Simulation summary

formula & space group & system & theory & vacuum work function [eV] & experiment \\
\hline
(10-11) Re2Y surface & P6_3/mmc & - & r²SCAN & 3.0 & - \\
(110) AuBPd4 surface & C2/m & - & r²SCAN & 4.8 & - \\
(311) fluorite-type nickel disilicide surface & - & spin-unpolarized & LDA & 5.1 & NiSi2 (Fm-3m): work function = 5.03 eV \\
Li12Ag6In & R-3 & (02-21) surface & r²SCAN & 3.0 & - \\
(102) CuNb5 surface & P4/mmm & - & r²SCAN & 3.9 & - \\
(110) CsCl-type InLa surface & Pm-3m & - & r²SCAN & 3.0 & - \\
(311) Fe3Pd surface & Fm-3m & - & r²SCAN & 4.1 & - \\
(10-14) C2MoTi surface & R-3m & - & r²SCAN & 3.9 & - \\
(10-1) MoNb2Ti3 surface & P2_1/m & - & r²SCAN & 4.5 & - \\
CuSbTe & C2/m & (100) surface & optB86b-vdW & 4.1 & - \\
(001) Li3Pt2Y surface & C2/m & - & r²SCAN & 2.8 & - \\
(10-12) AlYZn surface & P6_3/mmc & - & r²SCAN & 3.5 & - \\
(01-12) C3Ga2Zr5 surface & R-3m & - & r²SCAN & 3.4 & - \\
Ta2PtSe7 & C2/m & (401) surface & r2SCAN+rVV10 & 5.3 & - \\
(20-1) Pt2S2Sc7 surface & C2/m & - & r²SCAN & 3.6 & - \\
RbCdGe & P21/c & (100) surface & r²SCAN & 2.1 & - \\